Calculated properties

Task: estimate the DFT-r2SCAN result for Au2SnSrZn (space group I-4m2).
Answer: shortest Au–Sn distance 2.72 Å, shortest Au–Zn distance 2.72 Å and shortest Sr–Au distance 3.42 Å

Q: What does DFT-r2SCAN give for CoMnNi14 (space group Amm2)?
A: The shortest Co–Ni distance is 2.44 Å, the shortest Ni–Ni distance is 2.45 Å and the shortest Mn–Ni distance is 2.47 Å.

Task: estimate the r2SCAN+rVV10 result for C9H3BCl4F2N2 (space group P-1).
Answer: shortest C–H distance 1.08 Å, shortest C–N distance 1.34 Å, shortest B–F distance 1.38 Å, shortest C–C distance 1.38 Å and shortest C–Cl distance 1.68 Å

Q: What does DFT-r2SCAN give for Au3Cu2Pd4 (space group C2/m)?
A: The shortest Pd–Cu distance is 2.68 Å and the shortest Cu–Au distance is 2.71 Å.

Q: What does r2SCAN+rVV10 give for Al2SbTe4 (space group P4/nnc)?
A: The shortest Al–Te distance is 2.63 Å and the shortest Sb–Sb distance is 3.05 Å.

Task: estimate the r2SCAN+rVV10 result for C8H18BrNO2SZn (space group P-1).
Answer: shortest H–C distance 1.09 Å, shortest C–O distance 1.27 Å, shortest N–C distance 1.34 Å, shortest O–S distance 1.54 Å, shortest Zn–O distance 1.97 Å and shortest Zn–Br distance 2.41 Å

Q: What does DFT-r2SCAN give for MgO6PaU (space group P-31c)?
A: The shortest Mg–O distance is 2.11 Å, the shortest U–O distance is 2.15 Å and the shortest Pa–O distance is 2.20 Å.

Task: estimate the DFT-r2SCAN result for CdNpO6Rb2 (space group Fm-3m).
Answer: shortest Np–O distance 1.99 Å, shortest Cd–O distance 2.29 Å and shortest Rb–O distance 3.03 Å

Task: estimate the DFT-r2SCAN result for As2Ni4Ti (space group P4_2/mnm).
Answer: shortest Ni–As distance 2.30 Å and shortest Ti–As distance 2.77 Å

Task: estimate the DFT-r2SCAN result for Al3CuY2Zn4 (space group P-4m2).
Answer: shortest Zn–Al distance 2.42 Å, shortest Cu–Zn distance 2.48 Å and shortest Y–Al distance 3.16 Å

Task: estimate the DFT-r2SCAN result for IrPdY2 (space group P4/mmm).
Answer: shortest Y–Ir distance 2.96 Å and shortest Y–Pd distance 3.04 Å

Task: estimate the DFT-r2SCAN result for Sc4CO (space group Imma).
Answer: shortest Sc–C distance 2.24 Å and shortest Sc–O distance 2.25 Å

Task: estimate the r2SCAN+rVV10 result for CaCl6Cu2K (space group P-1).
Answer: shortest Cu–Cl distance 2.18 Å, shortest Ca–Cl distance 2.71 Å and shortest K–Cl distance 3.04 Å

Q: What does DFT-r2SCAN give for Li2SrCrN3 (space group Pbca)?
A: The shortest Cr–N distance is 1.69 Å, the shortest Li–N distance is 1.97 Å and the shortest Sr–N distance is 2.55 Å.

Q: What does r2SCAN+rVV10 give for C13H9BrN2O2 (space group P2_1)?
A: The shortest H–O distance is 0.99 Å, the shortest C–H distance is 1.08 Å, the shortest C–O distance is 1.23 Å, the shortest N–N distance is 1.26 Å, the shortest C–C distance is 1.37 Å and the shortest C–Br distance is 1.90 Å.

Task: estimate the DFT-r2SCAN result for TiSbS2 (space group R-3m).
Answer: shortest Ti–S distance 2.43 Å and shortest Sb–S distance 2.75 Å

Task: estimate the r2SCAN+U result for O9Sc2Ti4 (space group Cc).
Answer: shortest Ti–O distance 1.93 Å and shortest Sc–O distance 2.02 Å

Q: What does DFT-r2SCAN give for IrTiY (space group P4/nmm)?
A: The shortest Ti–Ir distance is 2.55 Å and the shortest Y–Ir distance is 2.92 Å.

Q: What does DFT-r2SCAN give for Ga9Ir2Y3 (space group Immm)?
A: The shortest Ga–Ga distance is 2.54 Å, the shortest Ir–Ga distance is 2.59 Å, the shortest Y–Ir distance is 3.01 Å and the shortest Y–Ga distance is 3.04 Å.

Q: What does DFT-r2SCAN give for C2Cr3Ga2Mo (space group P3m1)?
A: The shortest Cr–C distance is 2.00 Å, the shortest Mo–C distance is 2.13 Å and the shortest Cr–Ga distance is 2.69 Å.

Task: estimate the DFT-r2SCAN result for La3Pd12Zr (space group P4/mmm).
Answer: shortest Pd–Pd distance 2.80 Å, shortest Zr–Pd distance 2.80 Å and shortest La–Pd distance 2.93 Å

Q: What does DFT-r2SCAN give for Sc3O (space group P63/mcm)?
A: The shortest Sc–O distance is 2.22 Å.

Task: estimate the r2SCAN+rVV10 result for Cl6MgTl4 (space group R-3c).
Answer: shortest Mg–Cl distance 2.53 Å and shortest Tl–Cl distance 3.13 Å

Task: estimate the DFT-r2SCAN result for BiCuYb (space group P6_3/mmc).
Answer: shortest Cu–Bi distance 2.63 Å and shortest Yb–Cu distance 3.30 Å

Q: What does r2SCAN+rVV10 give for ScTe8Y6 (space group Fm-3m)?
A: The shortest Sc–Te distance is 3.02 Å and the shortest Y–Te distance is 3.05 Å.

Task: estimate the DFT-r2SCAN result for AlAu6Sc5 (space group Immm).
Answer: shortest Au–Al distance 2.69 Å and shortest Sc–Au distance 2.83 Å

Task: estimate the r2SCAN+rVV10 result for Er5Bi3 (space group Pnma).
Answer: shortest Er–Bi distance 3.05 Å

Task: estimate the r2SCAN+rVV10 result for K2AgCl3F (space group Immm).
Answer: shortest Ag–F distance 2.17 Å, shortest Ag–Cl distance 2.44 Å and shortest K–Cl distance 3.10 Å

Q: What does r2SCAN+U give for Cu2Fe3O24P6V (space group P1)?
A: The shortest P–O distance is 1.50 Å, the shortest V–O distance is 1.79 Å, the shortest Fe–O distance is 1.90 Å and the shortest Cu–O distance is 2.00 Å.

Q: What does DFT-r2SCAN give for Au2CaGeSn (space group P4/nmm)?
A: The shortest Au–Ge distance is 2.46 Å, the shortest Au–Sn distance is 2.83 Å and the shortest Ca–Ge distance is 3.33 Å.

Q: What does DFT-r2SCAN give for AsAuSb (space group P2_13)?
A: The shortest Au–As distance is 2.65 Å and the shortest Sb–As distance is 2.67 Å.

Task: estimate the DFT-r2SCAN result for SSeY (space group Immm).
Answer: shortest Se–Se distance 2.39 Å and shortest Y–S distance 2.67 Å